Zr₃VMoC₅ (Cm, monoclinic)
functional: MS0
density of states N(E) averaged over approximately EF ± 0.2 eV: 0.319 states/eV per atom

La5Ga4 (C2/m), on the lattice of La5Si4
functional: DFT-HSE06
density of states N(E) averaged over approximately EF ± 0.2 eV: 0.611 states/eV per atom

Ga₂Al₂N₃P (R3m, rhombohedral), -1% equibiaxial strain in (0001)
functional: SG4
density of states N(E) averaged over approximately EF ± 0.2 eV: 0.114 states/eV per atom

Ni₂AgCu₂In (P6̄m2, hexagonal)
functional: AM05
density of states N(E) averaged over approximately EF ± 0.2 eV: 0.533 states/eV per atom

LaCeMn₂Al₆ (Fm3̄m, cubic)
functional: WC
density of states N(E) averaged over approximately EF ± 0.2 eV: 1.254 states/eV per atom
maximum local spin moment: 0.000 μ_B

Ni3AlSi2 (P4/mmm), at 2.5 GPa
functional: r2SCAN-L
density of states N(E) averaged over approximately EF ± 0.2 eV: 0.258 states/eV per atom

VSi₄ (Im3̄m, cubic)
functional: DFT-HSE06
density of states N(E) averaged over approximately EF ± 0.2 eV: 0.393 states/eV per atom

BAl₄PSb₄ (R3m, rhombohedral)
functional: DFT (LDA)
density of states N(E) averaged over approximately EF ± 0.2 eV: 0.029 states/eV per atom

B2 NiMn (Pm-3m), +2% uniaxial strain along [001], other dimensions held
functional: PBEsol+SOC
density of states N(E) averaged over approximately EF ± 0.2 eV: 0.748 states/eV per atom
maximum local spin moment: 3.451 μ_B
maximum on-site orbital magnetic moment (absolute value): 0.049 μ_B

TiV2W (Immm), -2% biaxial strain in the (100) plane
functional: vdW-DF3-opt2
density of states N(E) averaged over approximately EF ± 0.2 eV: 1.402 states/eV per atom
average Fermi velocity: 3.054 10⁵ m/s

VFePdNi (P2/m)
functional: TM
density of states N(E) averaged over approximately EF ± 0.2 eV: 0.795 states/eV per atom
average Fermi velocity: 3.064 10⁵ m/s
spin polarisation near the Fermi level: 0.96 %
maximum local spin moment: 2.597 μ_B

Ta₃MoN₂ (P3m1, trigonal)
functional: optB88-vdW
density of states N(E) averaged over approximately EF ± 0.2 eV: 0.525 states/eV per atom

Fe (elemental iron) (Fm3̄m, cubic)
functional: WC
density of states N(E) averaged over approximately EF ± 0.2 eV: 1.606 states/eV per atom
average Fermi velocity: 3.787 10⁵ m/s
spin polarisation near the Fermi level: -9.12 %

Ni₂CuAl₄ (R3̄m, rhombohedral)
functional: DFT-PBEsol
density of states N(E) averaged over approximately EF ± 0.2 eV: 0.346 states/eV per atom

Ag₃Pd₅ (Imm2, orthorhombic)
functional: rev-vdW-DF2
density of states N(E) averaged over approximately EF ± 0.2 eV: 0.898 states/eV per atom

BaSrTa2O6 (P4/mmm)
functional: mBEEF
density of states N(E) averaged over approximately EF ± 0.2 eV: 0.244 states/eV per atom